First-principles data

Cl diffusion in bulk Cu by PBEsol (remark: the same calculation in r2SCAN missed its lab check) → migration barrier of the Cl_Cu–V_Cu complex 1.12 eV